With PBE0-D3(BJ), we obtain for gaseous Si(CH2Ph)F3 an electric dipole moment of 2.32 D, an E(HOMO) of -7.24 eV, a computed E_gap (HOMO-LUMO) of 6.70 eV, a zero-point vibrational energy (ZPVE) of 337.9 kJ mol⁻¹, a standard absolute molar entropy, 298 K of 419 J/(mol K) and a strongest IR band position (harmonic) of 971 cm-1.